Task: estimate the HSE06 result for stannite-type MgCu₂SnSe₄ (remark: doubtful).
Answer: calculated maximum bandgap in the neighbourhood of the Fermi energy 0.974 eV